DFT results

Co2HfCSi (#63), Va_{C}⁰, 30-atom cell by SOGGA -> mean density of states in a window of roughly ±0.4 eV centred on E_F 0.695 states/eV per atom
lead diselenide (#140), W_{Pb}, 1 in 8 by DFT (PBEsol) -> unit-cell edge length a 6.302 angstrom, c-axis length 7.584 angstrom, average distance from the dopant site to its 8 nearest neighbors 2.661 angstrom, change in average atomic volume -4.230 %
Cu2ZnSiSSe3 (Cm) by r²SCAN+rVV10 -> atomic volume 20.0 Å^3/atom
Ca2PdPt5Al4 (#65) by DFT-LDA -> atomic volume 17.1 Å^3/atom
LaMn4Se8 (R-3m) by DFT (PBEsol) -> mean density of states in a window of roughly ±0.4 eV centred on E_F 0.650 states/eV per atom, spin polarisation near the Fermi level -42.84 %, maximum local spin moment 2.457 μB
zinc silicate-V (#74), In_{Zn} (site 2 of 3), 1 in 8 by DFT (PBEsol) -> energy of substitution 1.84 eV
InSbTe2, Se_{Te} (5-fold site) in a sheet, 1 in 16 by SevenNet-0 (machine-learned potential) -> energy of substitution -0.34 eV
Fr3KBr2Cl2 (#65) by LAK -> atomic volume 44.2 Å^3/atom